First-principles data

Task: estimate the r²SCAN+D3(BJ)-ATM result for a neutral F vacancy in FrRuF6 [R-3m] (24-atom cell, from the pure elements).
Answer: E$_{form}$ 3.87 eV

Q: What does HSE06 hybrid DFT give for In$_{2}$GaPSb$_{2}$(100) surface [I-4m2, tetragonal] (4.4-Å-thick slab)?
A: The computed minimum vertical band gap is 1.369 eV.